Calculated properties

formula  system  theory  remark  energy required to desorb the gaseous product [eV]
hydroxylated (101) surface of α-cristobalite SiO2, 4.9 OH nm⁻², all single silanols  reaction Y-O-H* + Hf(NMe2)4 → Y-O-Hf(NMe2)3* + HNMe2 (next cycle's ligand exchange; following O-H* + YCp3 → O-Y(C5H5)2* + CpH and then O-Y(C5H5)2* + H2O → O-Y(C5H5)(OH)* + CpH and then O-Y(C5H5)(OH)* + H2O → O-Y(OH)2* + CpH; the grafted Y is bonded to three O and one OH of the surface), periodic surface cell, 1.63 nm²  rev-vdW-DF2//r2SCAN+rVV10  not checked against measurements; a surface group had already gained or lost an atom, unlike in the equation; includes a rearrangement after desorption; other bonds change too; the reference surface relaxed to a lower form; the starting fragment isn't quite the equation's  -0.57